Calculated properties

According to r2SCAN+rVV10, Sb replacing Pb (Sb_Pb) in MgPbSn2Te4 [P2/m] (1 in every 4 substituted) (remark: doubtful) has a net spin magnetization integrated over the cell of 0.310 μB and a largest atomic spin magnetic moment of 0.115 μB.
At the DFT-PBEsol level, neutral antisite Ga on the Al sublattice (Ga_Al) (4-fold site) in ordered SrAu2Ga0.5Al1.5 [P-4m2] (30-atom host supercell) shows an average DOS within approximately ±0.4 eV of the Fermi level of 0.447 states/eV per atom.
At the DFT-HSE06 level, the (001) face of LaBrI2 [P21/m] (t_film = 7.5 Å) shows a surface energy per unit area of 0.01 J/m².
According to rev-vdW-DF2, Nb replacing Ti (Nb_Ti) (next to 8 Rh and 4 Ti) in Ti3Rh2Au [P4/mmm] (1 in every 12 substituted) (remark: doubtful: it includes the strain energy of another functional's geometry) has a substitution energy of 1.02 eV.
According to DFT-r2SCAN, the (110) surface of Rh4Al [I4/m] (8.4 Å film) has an average DOS within approximately ±0.2 eV of the Fermi level of 1.198 states/eV per atom.
At the DFT-r2SCAN level, SrPdPb3 [Fmm2] shows an average DOS within approximately ±0.4 eV of the Fermi level of 0.367 states/eV per atom.
In the lab, GeSb4Te7 (amorphous) shows an optical gap of 0.5 eV (film, optical transmission). At the r2SCAN50 level, hexagonal GeSb4Te7 shows a calculated widest band gap in the vicinity of the Fermi level of 1.793 eV and a calculated HOMO-LUMO gap of 1.793 eV.
In the lab, SrTiO3 (Pm-3m) shows an electron affinity of 3.9 eV. At the DFT-r2SCAN level, the (10-11) surface of SrTiO3 [R-3] (13.3 Å film) shows an electron affinity (EA) of 0.83 eV.
At the DFT-r2SCAN level, the (11-20) face of Mo2Ru5 [R-3m] (t_film = 6.7 Å) shows a mean distance to the closest neighbouring atom of 2.552 angstrom, a slab thickness d between the centres of the outermost atoms of 5.252 angstrom and a minimum interatomic distance of 2.495 angstrom.
According to DFT (LDA), Pb4SnGeBr12 [C2/m] (remark: doubtful: it includes the strain energy of another functional's geometry) has an enthalpy of formation of -1.17 eV per atom.
At the mTASK level, an atomically thin sheet of RhSbS3 [P21/m] (3-layer-thick film) shows an electron affinity (EA) of 4.39 eV.
According to PET-MAD-S 1.6 (machine-learned potential), ordered Cd0.4Zn0.6S0.6Se0.4 [R3m] has a stiffness matrix element C44 of 19.20 GPa and a Poisson's ratio from the Hill-averaged bulk and shear moduli of 0.332.
As measured, CuBiS2 (emplectite, Pnma) has a density of 6.38 g/cm³ (298 K, specific gravity). According to DFT-r2SCAN, CuBiS2 [R-3m] has a lattice parameter along the a axis of 4.190 angstrom, a lattice constant c of 21.43 angstrom, a mass density of 5.147 g cm⁻³, a mean distance to the closest neighbouring atom of 2.287 angstrom and a minimum interatomic distance of 2.107 angstrom.
According to DFT-r2SCAN, the neutral B interstitial (B_i) in NbMnAu2 [P4/mmm] (32-atom supercell, referenced to the pure elements) (remark: doubtful: it includes the strain energy of another functional's geometry) has an E_f of 1.93 eV.
According to DFT-PBEsol, a neutral Hf vacancy (site 1 of 3) in Hf6C5 [R-3m] (33-atom cell) has an average DOS within approximately ±0.4 eV of the Fermi level of 0.349 states/eV per atom.
According to r2SCAN+SOC, the (11-20) face of CsPtF6 [R-3m] (t_film = 12.0 Å) has an average DOS within approximately ±0.2 eV of the Fermi level of 0.701 states/eV per atom.